Calculated properties

Compound, Space group, Functional, Volume [Å³ per atom]
InBNSb, "Pmm2, no. 25", PET-MAD-S 1.6 (machine-learned potential), 18.6
Pb3CdTe4, Imma, PET-OMAD-S (machine-learned potential), 31.9